formula; symmetry; functional; result
InGaTe3; Cc; r²SCAN+rVV10 and r²SCAN; elastic constant (C46) -5.4 GPa
Ba5P2O2; No. 46; r²SCAN+rVV10 and r²SCAN; "elastic constant (C11) 64.8 GPa; elastic constant (C12) 38.4 GPa; elastic constant (C13) 32.1 GPa; elastic constant (C22) 65.6 GPa; elastic constant (C23) 34.3 GPa; elastic constant (C33) 63.6 GPa"
AlPO4; No. 4; r²SCAN; elastic constant (C46) 2.2 GPa
CdGaSbSe; No. 160; r²SCAN+rVV10 and r²SCAN; "elastic constant (C11) 92.3 GPa; elastic constant (C12) 36.0 GPa; elastic constant (C13) 32.3 GPa; elastic constant (C33) 105 GPa; elastic constant (C44) 19.9 GPa; elastic constant (C14) -7.7 GPa"